Y2PdAu3Ga4 (space group P-4m2, No. 115); GGA-PBEsol; E_f -0.7 eV/atom
SrCaTi2N4 (space group P4mm, No. 99); MACE-MPA-0+D3(BJ) (machine-learned potential); E_f -1.5 eV/atom
AuPd2In2 (space group I4mm, No. 107); DFT-LDA (remark: doubtful: it includes the strain energy of another functional's geometry); E_f -0.2 eV/atom
MgCdHg2S4 (space group P4mm, No. 99); HSE06 hybrid DFT (remark: doubtful: it includes the strain energy of another functional's geometry); E_f -0.5 eV/atom
Fe6Pd5Ni (space group Immm, No. 71); MACE-MPA-0 (machine-learned potential); E_f 0.0 eV/atom
Na2SnMoN4 (space group I-4, No. 82); r2SCAN meta-GGA; E_f -0.3 eV/atom
K2AlH5 (space group P4/mmm, No. 123); HSE06 hybrid DFT; E_f -0.3 eV/atom
BaAgSbO4 (space group P-42c, No. 112); r2SCAN meta-GGA; E_f -1.5 eV/atom
KZn4As3 (space group P4/mmm, No. 123); GGA-PBEsol; E_f -0.2 eV/atom
CrRh2 (space group I4/mmm); r2SCAN meta-GGA; E_f 0.0 eV/atom
AlCo5Ni4 (space group P3m1, No. 156); SevenNet-0 (machine-learned potential); E_f 0.0 eV/atom
PtMo2Se2Te4 (space group P-6m2, No. 187); mBEEF (remark: doubtful: it includes the strain energy of another functional's geometry); E_f -0.1 eV/atom
Lu2CuO4 (space group I4/mmm, No. 139); r2SCAN meta-GGA; E_f -2.9 eV/atom
Ti2PdCuGa4 (space group Amm2); GGA-PBEsol; E_f -0.4 eV/atom
Mn3GeTe4 (space group I-42m, No. 121); PET-OMat-S (machine-learned potential) (remark: not the ground state); E_f 0.0 eV/atom
SrZrBiSbO8 (space group Cm, No. 8); r2SCAN meta-GGA; E_f -2.1 eV/atom